trigonal Bi$_2$VLu (P$\bar{3}$m1) was studied in r2SCAN+rVV10, where its volume per atom equals 26.4 Å^3/atom.

Within r²SCAN, Rb2AuBi (Cmcm) is found to have a volume per atom of 39.8 Å^3/atom.